| Formula | Symmetry | Case | Theory | Remark | Result |
|---|---|---|---|---|---|
| CuSr2F6 | Cmce, orthorhombic | neutral Cu-site vacancy (V_{Cu}), 36-atom supercell | DD-r2SCANH | doubtful | calculated widest gap near the Fermi level 4.483 eV |
| Ba2PrSbO6 | R-3 | - | MGGAC | - | calculated widest gap near the Fermi level 2.107 eV; calculated gap between filled and empty levels 1.455 eV |
| (110)-oriented Nb4Ta3 surface | I4/mmm, tetragonal | 7.0 Å thin film | PBEsol | - | surface energy 2.44 J/m² |
| GaIn7Te8 | C2, monoclinic | Cd dopant on an In site (Cd_{In}) (site 5 of 5), on 1 of 14 sublattice sites | r2SCAN+SOC | doubtful: it includes the strain energy of another functional's geometry | substitution energy 0.20 eV |
| Pd6Ge2Sb | P31m, trigonal | Ga dopant on a Sb site (Ga_{Sb}), on 1 of 6 sublattice sites | PET-OMat-S (machine-learned potential) | - | substitution energy -0.67 eV |
| Hg2Zn5Te7 | Cm | - | MS0 | doubtful: it includes the strain energy of another functional's geometry | formation energy -0.38 eV per atom |
| gamma-InSe | R3m | sheet, 2 layers | SCAN+rVV10 | - | hole mass (harmonic mean over directions) 3.151 m_e |
| GaBa2Te4 | P21/m, monoclinic | Bi dopant on a Te site (Bi_{Te}) (site 2 of 3), on 1 of 16 sublattice sites | rev-vdW-DF2 | doubtful: the k-mesh, or the interpolation on it, may be too coarse | density of states within about 0.4 eV of the Fermi level 0.286 states/eV per atom |
| Sc3Ge4 | Cmcm | neutral Ge vacancy (next to 3 Ge and 6 Sc), 42-atom cell, Sc-rich | r2SCAN | - | formation energy 0.01 eV |
| (11-20)-oriented Al2In2BAs5 surface | R3m, rhombohedral | 8.0 Å thin film | HSE06 | - | ionization energy 5.44 eV |
| Pd2AgCu5 | I4/mmm | neutral Pd vacancy, 32-atom cell | HSE12 | - | density of states within about 0.4 eV of the Fermi level 0.214 states/eV per atom |
| (100)-oriented CuAu2Ca2 surface | Immm, orthorhombic | 4.2 Å thin film | AM05 | - | work function 2.88 eV |
| orthorhombic CuSrO2 | - | Zn dopant on a Cu site (Zn_{Cu}), on 1 of 8 sublattice sites | HSE06 | - | density of states within about 0.4 eV of the Fermi level 0.165 states/eV per atom |
| Zr2Y3CaN6 | C2/m, monoclinic | - | PET-OMAD-S (machine-learned potential) | - | lowest optical phonon at the zone centre (negative if imaginary) 129.6 cm⁻¹ |
| α-WP2 | - | Y dopant on a W site (Y_{W}), on 1 of 12 sublattice sites | PET-OMat-S (machine-learned potential) | - | substitution energy -0.06 eV |
| (001)-oriented GaInTe3 surface | P21/c, monoclinic | 16.6 Å thin film | HSE06 | - | calculated smallest direct gap 1.523 eV |
| Ag3PSe4 | P-43n | Mo substituting for P, 1 in 4 | r2SCAN | - | net spin moment of the cell 1 μB; largest spin moment on one atom 0.824 μB |
| SnGe5 | P21, monoclinic | neutral interstitial Ge (Ge_{i}), 24-atom supercell, Sn-rich conditions | PBEsol | - | formation energy 1.61 eV |
| Cd2Pb6TeSSe6 | I4mm, tetragonal | - | HSE06 | doubtful: the cell and its end members may not have kept one structure | energy of mixing from Pb3CdSSe3 and Pb3CdTeSe3 in the P4mm structure 5.774 meV/atom |
| SnSiGe2 | Pm, monoclinic | neutral Ge on the Sn site (Ge_{Sn}) (next to 3 Ge and 1 Sn), 32-atom supercell, referenced to the pure elements | r2SCAN | - | formation energy -0.12 eV |
| Ni2SrTeO6 | R3, rhombohedral | - | PBEsol | - | largest spin moment on one atom 1.312 μB |
| V3W3Mo | P-1 | (100) surface, 9.2 Å film | r2SCAN | - | surface energy 3.58 J/m² |
| Cd6S5Se | P2/m, monoclinic | P dopant on a S site (P_{S}) (site 3 of 3), on 1 of 10 sublattice sites | r2SCAN | - | lattice constant a 6.682 Å; lattice constant b 3.879 Å; lattice constant c 9.597 Å; mean distance from the doped site to its 6 nearest neighbours 2.727 Å; change in volume per atom 0.011 % |
| CoIn2 | Fddd | (100) surface, 5.2 Å film | HSE06 | doubtful: it includes the strain energy of another functional's geometry | surface energy 0.12 J/m² |
| BiSAt | P21/m, monoclinic | neutral S-site vacancy (V_{S}), 24-atom supercell | HSE06+D3(BJ) | - | calculated widest gap near the Fermi level 1.336 eV; calculated gap between filled and empty levels 1.336 eV |
| ZnRuBaP | P4/nmm, tetragonal | - | r2SCAN | - | lattice constant a 4.000 Å; lattice constant c 11.95 Å; density 5.814 g/cm³; mean distance to the nearest neighbour 2.700 Å; shortest distance between two atoms 2.318 Å |
| Al3AgTi2 | R-3m, rhombohedral | neutral He interstitial (He_{i}), 24-atom supercell | PBEsol | doubtful | net spin moment of the cell 1.107 μB; largest spin moment on one atom 0.174 μB |
| HfRhNi2 | P4/mmm | - | PBEsol+DMFT | - | largest lasting moment of a d shell in the paramagnet 0.157 μB; largest instantaneous moment of a d shell 1.188 μB |
| 1T'-TaTe2 | - | La dopant on a Ta site (La_{Ta}) (site 2 of 2), 16.7% La substitution | rVV10 | - | density of states within about 0.4 eV of the Fermi level 0.614 states/eV per atom |
| AlAu2Hf3 | Fd-3m, cubic | - | r2SCAN | - | calculated gap between filled and empty levels 0.000 eV |
| RuCaB | P4/nmm, tetragonal | - | PET-OMat-S (machine-learned potential) | without LO-TO splitting | highest zone-center phonon 559 cm⁻¹ |
| Si11C | P-4m2, tetragonal | neutral Si-site vacancy (V_{Si}) (site 4 of 6), 48-atom supercell | r2SCAN | - | mean outward shift of the defect site's first shell of neighbours -0.058 Å; largest shift of a host atom 0.129 Å |